First-principles data

Crystal, Symmetry, Method, Surface energy γ [J/m2]
BiSc2O2 (1 0 1), I4/mmm, DFT (r2SCAN), 0.8